Calculated properties

Calculations on ordered Ta$_{0.5}$Nb$_{0.5}$Co$_{3}$ [No. 123] (1 + 1 superlattice) with WC yield a density of states within about 0.4 eV of the Fermi energy of 1.069 states/eV per atom.

With HSE06, we obtain for NbZrC [No. 164] (2 + 2 superlattice) a calculated E$_{gap}$ of 0.0 eV.